Task: estimate the r²SCAN+SOC result for a neutral Zr-on-Hf antisite (site 2 of 2) in Hf4ZrTiN6 (P3) (36-atom cell, from the pure elements) (remark: doubtful: it includes the strain energy of another functional's geometry).
Answer: formation enthalpy -0.04 eV

Task: estimate the rVV10 result for neutral V_Se (next to 3 Cr) in NbCr₂Se₆ (No. 12) (27-site supercell, all Δμ = 0 relative to the elemental phases).
Answer: formation enthalpy 1.49 eV

Q: What does DFT (PBEsol) give for a neutral S vacancy (next to 1 Mg and 3 Zn) in Mg3Zn3S2Te4 (Cm) (36-atom cell, from the pure elements)?
A: The formation enthalpy is 3.40 eV.

Q: What does r²SCAN+SOC give for a neutral Cu vacancy (site 2 of 2) in YCuAl2 (C2/m) (36-atom cell, from the pure elements) (remark: doubtful: it includes the strain energy of another functional's geometry)?
A: The formation enthalpy is 1.06 eV.